DFT results

Sb2S2Te, 2D form, 2L, parallel, top-layer S over bottom-layer Sb
functional: DFT (LDA)
EA: 5.1 eV